Simulation summary

[DD-RSH-CAM with spin-orbit coupling] ordered Sr0.5Ca0.5O2 (C2): computed excess of the least direct gap over the band gap by DD-RSH-CAM = 0.54 eV
[DFT (r2SCAN)] Sr2EuSbO6 (P2_1/c): energy of formation = -2.74 eV per atom